Calculated properties

* beta-Si3N4 in P6_3/m, P-P pair (P(Si)–P(Si)), charge -1, spin 1/2, about C1 symmetry, nucleus: N with 2 Si at 1.73 Å and 1 P at 1.76 Å, 1.76 Å from the atom with the most spin: DD-PBE0 on HSE06 geometries (remark: this charge is never the stable one) ¹⁴N isotropic hyperfine coupling constant 0.91 MHz, ¹⁴N anisotropic hyperfine constant b (A∥ = a + 2b) 2.55 MHz, ¹⁴N NQCC -2.90 MHz, N↑ − N↓ in the atom's Voronoi cell 0.056 electrons
* wurtzite GaN in P63mc, interstitial H next to interstitial N, charge +1, spin 1/2, about C1 symmetry, nucleus: N with 1 N at 1.34 Å and 2 Ga at 1.91 to 1.92 Å, part of the defect and with the most spin: PBEsol on HSE06 geometries ¹⁴N isotropic hyperfine coupling constant 17.6 MHz, ¹⁴N anisotropic hyperfine constant b (A∥ = a + 2b) 29.7 MHz, ¹⁴N NQCC -3.09 MHz, N↑ − N↓ in the atom's Voronoi cell 0.568 electrons